| Compound | Space group | Method | Remark | ScO2–ScS2 mixing energy (C2/m endmembers as reference) [meV atom⁻¹] |
|---|---|---|---|---|
| Sc4S3O5 | Cm | r²SCAN | doubtful: the cell and its end members may not have kept one structure | 20.56 |